Calculated properties

With r2SCAN+U, we obtain for NiSm₂KO₅ in #62 (remark: 4f moments left out; the magnetic order is undecided) a magnetic moment of 0.11 μB/atom.
Calculations on RhLiB in #194 with r2SCAN meta-GGA yield a magnetic moment of 0.00 μB/atom.